Relaxed structures from a DFT study of the reaction NH3(g) + C2H5* → NH2* + C2H6(g) (exchange with a surface group; the molecule's H atom bonds to the surface group's C atom, and the rest of the molecule stays on the surface) at a surface In atom on otherwise clean InN(11-20)

They can include metastable forms and reference structures, such as a clean host or a free molecule. Learned potentials proposed many of the starting structures, and made any amorphous part.

A slab (C2H25In40N41), relaxed in r2SCAN+rVV10 with the first 32 atoms held:
108
Lattice="12.2549 0 0 0 11.4112 0 0 0 25" pbc="T T F"
H 4.277 2.294 6
H 10.405 2.294 6
H 1.85 5.147 6
H 7.978 5.147 6
H 4.277 8 6
H 10.405 8 6
H 1.85 10.852 6
H 7.978 10.852 6
H 1.5 2.487 6.607
H 7.627 2.487 6.607
H 4.628 5.34 6.607
H 10.755 5.34 6.607
H 1.5 8.193 6.607
H 7.627 8.193 6.607
H 4.628 11.046 6.607
H 10.755 11.046 6.607
In 1.021 0 7.436
In 7.149 0 7.436
N 1.021 2.165 7.436
N 7.149 2.165 7.436
In 5.106 2.853 7.436
In 11.234 2.853 7.436
N 5.106 5.018 7.436
N 11.234 5.018 7.436
In 1.021 5.706 7.436
In 7.149 5.706 7.436
N 1.021 7.87 7.436
N 7.149 7.87 7.436
In 5.106 8.558 7.436
In 11.234 8.558 7.436
N 5.106 10.723 7.436
N 11.234 10.723 7.436
In 4.056 0.044 9.19
In 10.178 0.038 9.191
N 4.116 2.206 9.232
N 10.238 2.2 9.229
In 2.074 2.892 9.194
In 8.196 2.9 9.197
N 2.018 5.054 9.232
N 8.13 5.062 9.244
In 4.064 5.741 9.198
In 10.174 5.74 9.194
N 4.108 7.904 9.228
N 10.239 7.903 9.227
In 2.068 8.594 9.195
In 8.197 8.592 9.193
N 2.016 10.759 9.228
N 8.142 10.755 9.225
In 0.987 0.048 10.961
In 7.139 0.048 10.972
N 1.035 2.215 10.966
N 7.192 2.212 10.974
In 5.145 2.893 10.983
In 11.238 2.899 10.98
N 5.095 5.062 10.971
N 11.203 5.065 10.97
In 0.996 5.75 10.974
In 7.145 5.754 11.033
N 1.032 7.917 10.963
N 7.169 7.918 10.953
In 5.13 8.605 10.966
In 11.236 8.597 10.98
N 5.087 10.772 10.959
N 11.198 10.768 10.968
In 4.062 0.053 12.749
N 4.1 2.217 12.739
In 4.094 5.768 12.741
N 4.077 7.917 12.747
N 8.153 10.727 12.75
N 2.033 10.764 12.738
In 10.167 0.038 12.779
N 10.225 2.199 12.777
In 2.075 2.897 12.757
In 8.177 2.917 12.814
N 2.058 5.061 12.759
N 8.121 5.072 12.818
In 10.162 5.721 12.788
N 10.207 7.888 12.762
In 2.054 8.605 12.769
In 8.159 8.553 12.797
In 0.822 0.153 14.297
In 6.961 0.151 14.302
In 11.45 3.011 14.33
In 0.829 5.9 14.295
In 5.297 8.738 14.307
In 11.393 8.727 14.322
N 7.154 2.187 14.519
In 5.2 2.913 14.459
N 5.126 5.045 14.493
N 11.212 5.047 14.533
N 1.057 7.936 14.543
N 7.143 7.883 14.519
N 11.178 10.771 14.543
N 1.118 2.193 14.57
N 5.019 10.788 14.56
In 7.253 5.777 14.728
H 4.612 5.355 15.32
H 2.882 2.012 15.687
H 4.117 0.865 15.75
N 3.87 1.851 15.948
H 8.811 4.22 16.304
C 8.045 4.946 16.584
H 3.991 2.031 16.939
H 6.558 3.423 16.982
H 8.55 5.766 17.101
C 6.987 4.302 17.472
H 6.17 4.989 17.713
H 7.404 3.957 18.424

A slab (C2H25In40N41), relaxed in r2SCAN+rVV10 with the first 32 atoms held:
108
Lattice="12.2549 0 0 0 11.4112 0 0 0 25" pbc="T T F"
H 4.277 2.294 6
H 10.405 2.294 6
H 1.85 5.147 6
H 7.978 5.147 6
H 4.277 8 6
H 10.405 8 6
H 1.85 10.852 6
H 7.978 10.852 6
H 1.5 2.487 6.607
H 7.627 2.487 6.607
H 4.628 5.34 6.607
H 10.755 5.34 6.607
H 1.5 8.193 6.607
H 7.627 8.193 6.607
H 4.628 11.046 6.607
H 10.755 11.046 6.607
In 1.021 0 7.436
In 7.149 0 7.436
N 1.021 2.165 7.436
N 7.149 2.165 7.436
In 5.106 2.853 7.436
In 11.234 2.853 7.436
N 5.106 5.018 7.436
N 11.234 5.018 7.436
In 1.021 5.706 7.436
In 7.149 5.706 7.436
N 1.021 7.87 7.436
N 7.149 7.87 7.436
In 5.106 8.558 7.436
In 11.234 8.558 7.436
N 5.106 10.723 7.436
N 11.234 10.723 7.436
In 4.056 0.044 9.19
In 10.179 0.038 9.191
N 4.117 2.206 9.233
N 10.238 2.2 9.229
In 2.074 2.892 9.194
In 8.196 2.9 9.198
N 2.018 5.054 9.232
N 8.13 5.061 9.244
In 4.064 5.741 9.197
In 10.174 5.74 9.194
N 4.108 7.904 9.228
N 10.239 7.904 9.227
In 2.068 8.594 9.195
In 8.197 8.592 9.192
N 2.016 10.758 9.228
N 8.142 10.756 9.226
In 0.987 0.047 10.961
In 7.138 0.049 10.972
N 1.035 2.215 10.966
N 7.192 2.213 10.975
In 5.145 2.894 10.984
In 11.238 2.899 10.98
N 5.096 5.063 10.971
N 11.204 5.065 10.968
In 0.997 5.749 10.974
In 7.145 5.754 11.031
N 1.032 7.916 10.963
N 7.169 7.919 10.952
In 5.13 8.604 10.967
In 11.236 8.597 10.981
N 5.087 10.772 10.958
N 11.198 10.767 10.968
In 4.062 0.055 12.748
N 4.103 2.219 12.741
In 4.096 5.767 12.742
N 4.076 7.917 12.748
N 8.153 10.73 12.749
N 2.034 10.763 12.737
In 10.168 0.037 12.779
N 10.224 2.198 12.776
In 2.077 2.896 12.758
In 8.177 2.916 12.816
N 2.061 5.06 12.758
N 8.121 5.071 12.816
In 10.162 5.72 12.785
N 10.206 7.887 12.763
In 2.052 8.604 12.769
In 8.158 8.556 12.795
In 0.822 0.148 14.297
In 6.963 0.153 14.305
In 11.452 3.005 14.328
In 0.832 5.9 14.293
In 5.294 8.742 14.306
In 11.388 8.724 14.329
N 7.158 2.189 14.528
In 5.204 2.911 14.464
N 5.133 5.044 14.494
N 11.219 5.04 14.522
N 1.054 7.936 14.543
N 7.14 7.89 14.515
N 11.177 10.769 14.543
N 1.12 2.188 14.569
N 5.019 10.792 14.559
In 7.256 5.783 14.723
H 4.622 5.364 15.32
H 4.117 0.854 15.731
H 2.881 2.002 15.68
N 3.869 1.838 15.943
H 8.575 4.1 16.392
C 8.109 5.066 16.596
H 9.972 6.165 16.56
H 3.983 2 16.937
C 9.095 6.059 17.205
H 7.269 4.874 17.273
H 8.649 7.049 17.333
H 9.455 5.729 18.186

A slab (C2H25In40N41), relaxed in r2SCAN+rVV10 with the first 32 atoms held:
108
Lattice="12.2549 0 0 0 11.4112 0 0 0 25" pbc="T T F"
H 4.277 2.294 6
H 10.405 2.294 6
H 1.85 5.147 6
H 7.978 5.147 6
H 4.277 8 6
H 10.405 8 6
H 1.85 10.852 6
H 7.978 10.852 6
H 1.5 2.487 6.607
H 7.627 2.487 6.607
H 4.628 5.34 6.607
H 10.755 5.34 6.607
H 1.5 8.193 6.607
H 7.627 8.193 6.607
H 4.628 11.046 6.607
H 10.755 11.046 6.607
In 1.021 0 7.436
In 7.149 0 7.436
N 1.021 2.165 7.436
N 7.149 2.165 7.436
In 5.106 2.853 7.436
In 11.234 2.853 7.436
N 5.106 5.018 7.436
N 11.234 5.018 7.436
In 1.021 5.706 7.436
In 7.149 5.706 7.436
N 1.021 7.87 7.436
N 7.149 7.87 7.436
In 5.106 8.558 7.436
In 11.234 8.558 7.436
N 5.106 10.723 7.436
N 11.234 10.723 7.436
In 4.052 0.038 9.189
In 10.184 0.044 9.192
N 4.109 2.201 9.227
N 10.245 2.205 9.234
In 2.067 2.894 9.196
In 8.202 2.898 9.196
N 2.019 5.057 9.232
N 8.127 5.059 9.247
In 4.061 5.744 9.196
In 10.175 5.738 9.195
N 4.108 7.905 9.228
N 10.238 7.902 9.226
In 2.067 8.595 9.196
In 8.199 8.592 9.191
N 2.014 10.758 9.229
N 8.145 10.757 9.224
N 7.161 7.918 10.948
In 7.129 0.042 10.963
In 0.999 0.053 10.97
N 1.058 2.219 10.974
N 7.169 2.209 10.97
In 5.124 2.893 10.967
In 11.259 2.901 10.995
N 5.089 5.058 10.976
N 11.207 5.068 10.965
In 1 5.749 10.978
In 7.139 5.754 11.032
N 1.04 7.917 10.965
In 5.122 8.61 10.969
In 11.245 8.592 10.977
N 5.074 10.778 10.966
N 11.215 10.761 10.958
In 4.076 5.767 12.74
N 4.069 7.911 12.747
N 8.178 10.73 12.724
In 4.044 0.041 12.776
In 10.193 0.047 12.752
N 4.093 2.216 12.769
N 10.232 2.201 12.75
In 2.036 2.905 12.814
In 8.217 2.907 12.761
N 2.052 5.066 12.767
N 8.12 5.061 12.815
In 10.173 5.718 12.786
N 10.214 7.892 12.758
In 2.041 8.601 12.786
In 8.172 8.557 12.776
N 2.016 10.762 12.76
In 6.969 0.099 14.281
In 0.828 0.194 14.326
In 5.346 2.931 14.312
In 0.79 5.877 14.299
In 5.302 8.718 14.295
In 11.387 8.736 14.334
In 11.312 2.978 14.482
N 5.164 5.036 14.476
N 11.172 5.056 14.546
N 1.038 7.919 14.545
N 7.166 7.902 14.51
N 5.047 10.767 14.532
N 7.248 2.147 14.554
N 1.033 2.229 14.552
N 11.163 10.786 14.564
In 7.293 5.803 14.723
H 4.65 5.292 15.322
H 10.268 0.846 15.748
H 9.027 1.983 15.686
N 10.013 1.828 15.947
H 8.499 4.125 16.492
C 8.065 5.115 16.642
H 9.971 6.137 16.61
H 10.123 2.015 16.937
C 9.077 6.091 17.237
H 7.198 4.986 17.298
H 8.665 7.101 17.313
H 9.395 5.791 18.242

A slab (C2H25In40N41), relaxed in r2SCAN+rVV10 with the first 32 atoms held:
108
Lattice="12.2549 0 0 0 11.4112 0 0 0 25" pbc="T T F"
H 4.277 2.294 6
H 10.405 2.294 6
H 1.85 5.147 6
H 7.978 5.147 6
H 4.277 8 6
H 10.405 8 6
H 1.85 10.852 6
H 7.978 10.852 6
H 1.5 2.487 6.607
H 7.627 2.487 6.607
H 4.628 5.34 6.607
H 10.755 5.34 6.607
H 1.5 8.193 6.607
H 7.627 8.193 6.607
H 4.628 11.046 6.607
H 10.755 11.046 6.607
In 1.021 0 7.436
In 7.149 0 7.436
N 1.021 2.165 7.436
N 7.149 2.165 7.436
In 5.106 2.853 7.436
In 11.234 2.853 7.436
N 5.106 5.018 7.436
N 11.234 5.018 7.436
In 1.021 5.706 7.436
In 7.149 5.706 7.436
N 1.021 7.87 7.436
N 7.149 7.87 7.436
In 5.106 8.558 7.436
In 11.234 8.558 7.436
N 5.106 10.723 7.436
N 11.234 10.723 7.436
In 4.058 0.035 9.193
In 10.181 0.038 9.193
N 4.11 2.199 9.227
N 10.238 2.201 9.229
In 2.072 2.893 9.192
In 8.197 2.899 9.197
N 2.021 5.056 9.23
N 8.127 5.06 9.246
In 4.066 5.75 9.196
In 10.17 5.741 9.192
N 4.115 7.91 9.234
N 10.237 7.903 9.227
In 2.072 8.594 9.194
In 8.195 8.593 9.196
N 2.015 10.757 9.229
N 8.145 10.757 9.224
In 0.998 0.049 10.969
In 7.144 0.039 10.977
N 1.044 2.218 10.965
N 7.185 2.209 10.974
In 5.14 2.888 10.961
In 11.246 2.896 10.976
N 5.094 5.053 10.97
N 11.199 5.063 10.968
In 0.99 5.75 10.964
In 7.141 5.758 11.034
N 1.021 7.917 10.959
N 7.177 7.919 10.959
In 5.137 8.611 10.987
In 11.226 8.604 10.981
N 5.09 10.779 10.959
N 11.208 10.772 10.967
N 4.089 2.204 12.744
N 2.056 5.064 12.746
In 4.085 5.785 12.724
N 4.077 7.921 12.735
In 2.06 8.604 12.743
N 8.177 10.729 12.745
In 4.079 0.024 12.782
In 10.188 0.027 12.788
N 10.223 2.19 12.765
In 2.066 2.903 12.771
In 8.198 2.91 12.793
N 8.115 5.064 12.82
In 10.151 5.737 12.775
N 10.213 7.901 12.777
In 8.139 8.557 12.823
N 2.037 10.764 12.75
In 6.959 0.103 14.304
In 0.847 0.192 14.313
In 5.317 2.928 14.307
In 11.415 3.027 14.325
In 0.823 5.877 14.281
In 11.423 8.724 14.328
In 5.196 8.668 14.44
N 1.075 2.231 14.549
N 7.206 2.154 14.536
N 5.132 5.035 14.475
N 11.193 5.068 14.526
N 7.109 7.889 14.517
N 5.045 10.769 14.55
N 11.215 10.764 14.547
N 1.099 7.918 14.564
In 7.271 5.803 14.736
H 4.612 5.289 15.316
H 2.678 8.167 15.666
N 3.62 8.313 16.094
H 8.514 4.027 16.363
C 8.069 4.996 16.598
H 9.948 6.069 16.628
H 3.605 9.214 16.564
H 3.771 7.602 16.802
H 7.213 4.795 17.25
C 9.066 5.941 17.262
H 8.634 6.929 17.44
H 9.414 5.554 18.227

A slab (H19In40N41), relaxed in r2SCAN+rVV10 with the first 32 atoms held:
100
Lattice="12.2549 0 0 0 11.4112 0 0 0 25" pbc="T T F"
H 4.277 2.294 6
H 10.405 2.294 6
H 1.85 5.147 6
H 7.978 5.147 6
H 4.277 8 6
H 10.405 8 6
H 1.85 10.852 6
H 7.978 10.852 6
H 1.5 2.487 6.607
H 7.627 2.487 6.607
H 4.628 5.34 6.607
H 10.755 5.34 6.607
H 1.5 8.193 6.607
H 7.627 8.193 6.607
H 4.628 11.046 6.607
H 10.755 11.046 6.607
In 1.021 0 7.436
In 7.149 0 7.436
N 1.021 2.165 7.436
N 7.149 2.165 7.436
In 5.106 2.853 7.436
In 11.234 2.853 7.436
N 5.106 5.018 7.436
N 11.234 5.018 7.436
In 1.021 5.706 7.436
In 7.149 5.706 7.436
N 1.021 7.87 7.436
N 7.149 7.87 7.436
In 5.106 8.558 7.436
In 11.234 8.558 7.436
N 5.106 10.723 7.436
N 11.234 10.723 7.436
In 4.05 0.04 9.19
In 10.191 0.045 9.201
N 4.105 2.203 9.223
N 10.245 2.205 9.231
In 2.058 2.89 9.198
In 8.206 2.88 9.199
N 8.139 5.047 9.227
N 2.016 5.056 9.232
In 4.051 5.744 9.187
In 10.184 5.74 9.19
N 4.114 7.905 9.235
N 10.239 7.904 9.229
In 2.066 8.599 9.198
In 8.204 8.602 9.193
N 2.013 10.759 9.234
N 8.142 10.762 9.233
N 1.035 2.202 10.95
In 0.993 0.037 10.988
In 7.135 0.046 10.982
N 7.159 2.213 10.973
In 5.117 2.894 10.961
In 11.242 2.887 11.018
N 5.092 5.067 10.975
N 11.203 5.059 10.95
In 0.984 5.755 10.971
In 7.138 5.763 10.96
N 1.046 7.921 10.971
N 7.177 7.928 10.977
In 5.129 8.618 10.972
In 11.244 8.598 10.987
N 5.081 10.781 10.967
N 11.202 10.761 10.971
N 4.029 2.221 12.727
N 8.14 5.029 12.748
N 2.028 5.053 12.75
In 4.012 5.775 12.697
In 4.037 0.049 12.766
In 10.219 0.071 12.803
N 10.234 2.216 12.771
In 1.96 2.893 12.8
In 8.219 2.863 12.783
In 10.211 5.692 12.789
N 4.097 7.916 12.768
N 10.216 7.867 12.762
In 2.045 8.6 12.803
In 8.216 8.608 12.786
N 2.02 10.76 12.781
N 8.179 10.762 12.768
In 7.02 0.181 14.343
In 5.24 2.883 14.296
In 0.776 5.811 14.327
In 7.064 5.91 14.306
In 11.444 8.685 14.329
In 5.283 8.79 14.314
In 0.826 0.225 14.369
N 0.994 2.26 14.544
N 5.113 5.016 14.476
N 11.154 5.02 14.543
N 1.085 7.848 14.548
N 11.217 10.715 14.526
N 5.088 10.828 14.528
N 7.17 2.243 14.566
N 7.166 7.936 14.556
In 11.197 2.912 14.71
H 4.634 5.34 15.317
H 10.242 0.957 16.111
N 10.14 1.963 16.229
H 9.146 2.17 16.156

A slab (H19In40N41), relaxed in r2SCAN+rVV10 with the first 32 atoms held:
100
Lattice="12.2549 0 0 0 11.4112 0 0 0 25" pbc="T T F"
H 4.277 2.294 6
H 10.405 2.294 6
H 1.85 5.147 6
H 7.978 5.147 6
H 4.277 8 6
H 10.405 8 6
H 1.85 10.852 6
H 7.978 10.852 6
H 1.5 2.487 6.607
H 7.627 2.487 6.607
H 4.628 5.34 6.607
H 10.755 5.34 6.607
H 1.5 8.193 6.607
H 7.627 8.193 6.607
H 4.628 11.046 6.607
H 10.755 11.046 6.607
In 1.021 0 7.436
In 7.149 0 7.436
N 1.021 2.165 7.436
N 7.149 2.165 7.436
In 5.106 2.853 7.436
In 11.234 2.853 7.436
N 5.106 5.018 7.436
N 11.234 5.018 7.436
In 1.021 5.706 7.436
In 7.149 5.706 7.436
N 1.021 7.87 7.436
N 7.149 7.87 7.436
In 5.106 8.558 7.436
In 11.234 8.558 7.436
N 5.106 10.723 7.436
N 11.234 10.723 7.436
In 4.055 0.039 9.191
In 10.183 0.038 9.193
N 4.111 2.202 9.23
N 10.24 2.201 9.231
In 2.07 2.894 9.194
In 8.198 2.898 9.196
N 2.017 5.056 9.232
N 8.129 5.059 9.242
In 4.06 5.743 9.194
In 10.174 5.74 9.194
N 4.11 7.905 9.23
N 10.24 7.903 9.228
In 2.069 8.596 9.195
In 8.199 8.593 9.193
N 2.015 10.759 9.23
N 8.144 10.757 9.226
In 1.001 0.048 10.975
In 7.139 0.04 10.976
N 1.05 2.216 10.969
N 7.18 2.207 10.971
In 5.136 2.89 10.97
In 11.253 2.897 10.979
N 5.088 5.056 10.97
N 11.203 5.063 10.966
In 0.993 5.753 10.974
In 7.137 5.755 11.023
N 1.042 7.92 10.967
N 7.167 7.92 10.955
In 5.128 8.614 10.969
In 11.246 8.6 10.978
N 5.084 10.78 10.962
N 11.212 10.769 10.962
In 4.065 5.776 12.725
N 4.082 7.918 12.749
N 8.178 10.729 12.743
In 4.068 0.035 12.782
In 10.195 0.032 12.78
N 4.097 2.209 12.765
N 10.225 2.192 12.763
In 2.061 2.9 12.785
In 8.204 2.911 12.78
N 2.044 5.06 12.757
N 8.124 5.061 12.796
In 10.164 5.728 12.781
N 10.219 7.892 12.759
In 2.055 8.609 12.783
In 8.176 8.558 12.789
N 2.036 10.769 12.758
In 6.988 0.122 14.315
In 0.841 0.177 14.335
In 5.319 2.947 14.333
In 11.413 3.024 14.339
In 0.819 5.888 14.308
In 5.317 8.713 14.311
In 11.405 8.728 14.33
N 7.212 2.165 14.532
N 5.133 5.047 14.452
N 11.188 5.062 14.538
N 1.061 7.922 14.545
N 7.183 7.89 14.533
N 5.07 10.757 14.533
N 11.197 10.769 14.543
N 1.068 2.218 14.55
In 7.253 5.801 14.687
H 4.667 5.317 15.32
H 7.933 3.812 16.182
N 7.719 4.779 16.421
H 8.536 5.152 16.893

A slab (H19In40N41), relaxed in r2SCAN+rVV10 with the first 32 atoms held:
100
Lattice="12.2549 0 0 0 11.4112 0 0 0 25" pbc="T T F"
H 4.277 2.294 6
H 10.405 2.294 6
H 1.85 5.147 6
H 7.978 5.147 6
H 4.277 8 6
H 10.405 8 6
H 1.85 10.852 6
H 7.978 10.852 6
H 1.5 2.487 6.607
H 7.627 2.487 6.607
H 4.628 5.34 6.607
H 10.755 5.34 6.607
H 1.5 8.193 6.607
H 7.627 8.193 6.607
H 4.628 11.046 6.607
H 10.755 11.046 6.607
In 1.021 0 7.436
In 7.149 0 7.436
N 1.021 2.165 7.436
N 7.149 2.165 7.436
In 5.106 2.853 7.436
In 11.234 2.853 7.436
N 5.106 5.018 7.436
N 11.234 5.018 7.436
In 1.021 5.706 7.436
In 7.149 5.706 7.436
N 1.021 7.87 7.436
N 7.149 7.87 7.436
In 5.106 8.558 7.436
In 11.234 8.558 7.436
N 5.106 10.723 7.436
N 11.234 10.723 7.436
In 4.054 0.033 9.193
In 10.185 0.036 9.194
N 4.11 2.199 9.229
N 10.239 2.2 9.23
In 2.07 2.893 9.194
In 8.2 2.888 9.196
N 8.143 5.05 9.23
N 2.014 5.056 9.235
In 10.182 5.746 9.192
In 4.057 5.752 9.194
N 4.12 7.91 9.236
N 10.236 7.907 9.227
In 2.074 8.592 9.198
In 8.194 8.597 9.195
N 2.014 10.756 9.229
N 8.145 10.761 9.227
In 1.003 0.044 10.976
In 7.13 0.046 10.97
N 1.042 2.215 10.965
N 7.173 2.215 10.971
In 5.124 2.886 10.974
In 11.248 2.897 10.977
N 5.084 5.054 10.975
N 11.199 5.064 10.97
In 0.991 5.751 10.979
In 7.13 5.755 10.97
N 1.029 7.916 10.963
N 7.171 7.915 10.96
In 5.125 8.611 11.01
In 11.235 8.602 10.981
N 5.085 10.778 10.958
N 11.211 10.771 10.965
In 4.038 5.8 12.722
N 8.175 10.765 12.74
In 10.198 0.04 12.782
N 4.08 2.179 12.754
N 10.219 2.202 12.764
In 2.056 2.886 12.782
In 8.184 2.868 12.798
N 2.036 5.048 12.768
N 8.142 5.032 12.765
In 10.181 5.745 12.784
N 4.095 7.931 12.755
N 10.184 7.904 12.757
In 2.064 8.594 12.774
In 8.139 8.611 12.798
N 2.033 10.757 12.756
In 4.08 11.4 12.796
In 6.956 0.085 14.327
In 0.845 0.164 14.334
In 5.281 2.878 14.34
In 11.417 3.023 14.335
In 0.837 5.885 14.336
In 7.041 5.955 14.32
In 11.39 8.732 14.317
N 1.065 2.208 14.55
N 5.133 4.986 14.462
N 11.19 5.063 14.541
N 1.041 7.926 14.538
N 7.109 7.976 14.531
N 11.192 10.772 14.546
N 7.195 2.152 14.557
In 5.065 8.63 14.64
N 5.051 10.748 14.561
H 4.634 5.467 15.231
N 3.959 7.35 15.922
H 2.983 7.645 15.867
H 4.219 7.45 16.9
